Calculated properties

Calculations on the BaSrPdAl(11-20) surface (space group R3m) (slab thickness = 8.8 Å) with r2SCAN meta-GGA yield a density of states within about 0.2 eV of the Fermi level of 0.917 states/eV per atom. With HSE06 hybrid DFT, we obtain for a film, in (010) orientation, of TiNiCu2 (≈8-Å-thick layer with the outermost Cu substituted by Ag, indices in the ordered crystal's lattice basis) a density of states within about 0.2 eV of the Fermi level of 0.461 states/eV per atom. With HSEsol, we obtain for the AuCuSn3(100) surface (space group P-1) (slab thickness = 7.7 Å) (remark: doubtful) a density of states within about 0.2 eV of the Fermi level of 0.295 states/eV per atom. With r2SCAN meta-GGA, we obtain for the NbZnGa(001) surface (space group P4/nmm) (slab thickness = 13.6 Å) a density of states within about 0.2 eV of the Fermi level of 0.462 states/eV per atom. Calculations on the (100) surface of Mg3Pt7 (space group C2/m) (6.9 Å film) with TASK yield a density of states within about 0.2 eV of the Fermi level of 0.623 states/eV per atom. With r2SCAN+SOC, we obtain for the Ca5Ag(110) surface (space group P4/mmm) (slab thickness = 8.0 Å) a density of states within about 0.2 eV of the Fermi level of 1.050 states/eV per atom. Calculations on CaPtZn2 (space group R3m) with GGA-PBEsol yield a density of states within about 0.2 eV of the Fermi level of 0.455 states/eV per atom, a mean Fermi velocity of 6.539 10⁵ m/s, a shear modulus (Hill average) of 31.31 GPa, a Young's modulus (Hill average) of 81.59 GPa, an elastic constant C11 of 168.5 GPa and an elastic constant C12 of 88.99 GPa. With v2-sregTM, we obtain for the L21 Rh2CuSn(110) surface (slab thickness = 8.7 Å) a density of states within about 0.2 eV of the Fermi level of 0.727 states/eV per atom. Calculations on the Ru(0001) surface (space group R-3m) (slab thickness = 4.3 Å) with WC yield a density of states within about 0.2 eV of the Fermi level of 1.356 states/eV per atom. With r2SCAN meta-GGA, we obtain for the (010) surface of La2NiAgZn (space group P21/m) (6.7 Å film) a density of states within about 0.2 eV of the Fermi level of 0.813 states/eV per atom. With optPBE-vdW, we obtain for the MoCoNi2Si5(010) surface (space group Imm2) (slab thickness = 5.7 Å) a density of states within about 0.2 eV of the Fermi level of 0.486 states/eV per atom. With MS-B86bl, we obtain for the CoNi2Te2(110) surface (space group Ibam) (slab thickness = 10.3 Å) a density of states within about 0.2 eV of the Fermi level of 0.712 states/eV per atom.